Calculated properties

[PBEsol] the Σ57 (558)[1-10] symmetric tilt grain boundary in bcc Ta (remark: the same calculation in r2SCAN missed its lab check; may depend on the cell's size): γGB = 1.081 J/m^2
[PBEsol] Σ9 (110)/(-7-78)[1-10] asymmetric tilt grain boundary in bcc Mo (remark: the same calculation in r2SCAN missed its lab check): γGB = 2.215 J/m^2
[RPBE] Σ11 (113)[1-10] symmetric tilt grain boundary in CsCl-type RuAl (remark: not checked against measurements): γGB = 1.539 J/m^2
[RPBE] Σ37 (743)[-111] symmetric tilt grain boundary in fcc Al (remark: the same calculation in r2SCAN missed its lab check): γGB = 0.479 J/m^2
[r2SCAN] Σ9 (114)[1-10] symmetric tilt grain boundary in bcc Fe (remark: this method missed its lab check; r2SCAN probably overstates its magnetism): γGB = 1.486 J/m^2, excess volume per unit area = 0.28 Å
[r2SCAN] the Σ13 (510)[001] symmetric tilt grain boundary in diamond-cubic Si (remark: not checked against measurements; a lower structure may exist): γGB = 0.705 J/m^2, excess volume per unit area = 0.25 Å
[r2SCAN] the (21-33) twin boundary in hcp Re (remark: this method missed its lab check): γGB = 1.503 J/m^2, excess volume per unit area = 0.12 Å
[r2SCAN] the Σ19 (331)[1-10] symmetric tilt grain boundary in diamond-cubic Ge (remark: not checked against measurements): γGB = 0.274 J/m^2, excess volume per unit area = 0.04 Å
[r2SCAN] twin boundary on (101) in C54 TiSi2, a shortest, c longest (remark: not checked against measurements): γGB = 0.306 J/m^2, excess volume per unit area = -0.12 Å
[r2SCAN] Σ75 (7-51)[11-2] symmetric tilt grain boundary in diamond-cubic C (remark: not checked against measurements): γGB = 3.074 J/m^2, excess volume per unit area = 0.06 Å
[r2SCAN] CsCl-type RhAl Σ3 (441)/(225)[1-10] asymmetric tilt boundary (remark: not checked against measurements): γGB = 1.552 J/m^2, excess volume per unit area = 0.42 Å
[RPBE] Σ27 (115)[1-10] symmetric tilt grain boundary in rock-salt TaC (remark: not checked against measurements): γGB = 1.850 J/m^2
[RPBE] (301) twin boundary in NiSi of MnP structure type (remark: not checked against measurements): γGB = 0.631 J/m^2
[PBEsol] asymmetric 43.2° grain boundary (5 -8 4)/(-10 -2 1) (Σ35) in L12 Ni3Si (remark: not checked against measurements; may depend on the cell's size): γGB = 1.58 J/m^2
[r2SCAN] Σ59 (7-13)[11-2] symmetric tilt grain boundary in rock-salt TiC (remark: not checked against measurements): γGB = 2.437 J/m^2, excess volume per unit area = 0.31 Å
[r2SCAN] the Σ59 (7-13)[11-2] symmetric tilt grain boundary in bcc W (remark: this method missed its lab check): γGB = 3.042 J/m^2, excess volume per unit area = 0.36 Å
[r2SCAN] the Σ15 (5-12)[11-2] symmetric tilt grain boundary in bcc Nb (remark: this method missed its lab check): γGB = 1.251 J/m^2, excess volume per unit area = 0.19 Å
[RPBE] asymmetric 48.2° grain boundary (5 -7 1)/(-1 -1 1) (Σ15) in L12 Al3Li (remark: not checked against measurements): γGB = 0.48 J/m^2
[PBEsol] Cu (FCC) Sigma 11 (77-1)/(-5-57)[1-10] asymmetric tilt GB (remark: the same calculation in r2SCAN missed its lab check; a lower structure may exist; may depend on the cell's size): γGB = 0.766 J/m^2
[PBEsol] symmetric Σ21 (4-21) [11-2] tilt boundary in FCC Ir (remark: the same calculation in r2SCAN missed its lab check): γGB = 1.926 J/m^2
[r2SCAN] the (33-61) twin boundary in WC-type MoP (remark: not checked against measurements): γGB = 1.977 J/m^2, excess volume per unit area = 0.30 Å
[PBEsol] asymmetric 61.9° grain boundary (1 -5 5)/(-7 -1 1) (Σ17) in CsCl-type NiAl (remark: not checked against measurements): γGB = 1.12 J/m^2
[RPBE] the Σ3 (112)[1-10] symmetric tilt grain boundary in rock-salt HfN (remark: not checked against measurements): γGB = 1.502 J/m^2
[RPBE] (31-41) twin boundary in titanium with the hexagonal close-packed structure (remark: the same calculation in r2SCAN missed its lab check; may depend on the cell's size; the boundary is a wide layer): γGB = 0.579 J/m^2
[RPBE] asymmetric 61.9° grain boundary (1 -5 5)/(-7 -1 1) (Σ17) in fluorite CoSi2 (remark: not checked against measurements; may depend on the cell's size): γGB = 0.89 J/m^2
[r2SCAN] the asymmetric 35° grain boundary (7 -9 2 13)/(-5 -1 6 17) in hcp Ru (remark: not checked against measurements): γGB = 2.19 J/m^2
[PBEsol] Ag (FCC) Sigma 11 (441)/(-2-25)[1-10] asymmetric tilt GB (remark: the same calculation in r2SCAN missed its lab check; a lower structure may exist; may depend on the cell's size): γGB = 0.505 J/m^2
[PBEsol] C11b-phase WSi2 bicrystal boundary of symmetric tilt type, with grain boundary plane (221) and rotation axis [1-10] (remark: not checked against measurements): γGB = 1.818 J/m^2
[r2SCAN] (33-62) boundary between twin-related grains of WC in the WC crystal structure (remark: not checked against measurements): γGB = 4.068 J/m^2, excess volume per unit area = 0.29 Å
[r2SCAN] Σ3 (110) twist grain boundary in L12 Al3Sc (remark: not checked against measurements): γGB = 1.082 J/m^2, excess volume per unit area = 0.46 Å
[RPBE] beta-Sn twin boundary with twin plane (312) (remark: the same calculation in r2SCAN missed its lab check; may depend on the cell's size; sensitive to the k-points): γGB = 0.117 J/m^2
[RPBE] the (11-23)[1-100] symmetric tilt grain boundary in hcp Zr (remark: the same calculation in r2SCAN missed its lab check; a lower structure may exist; may depend on the cell's size; the boundary is a wide layer): γGB = 0.671 J/m^2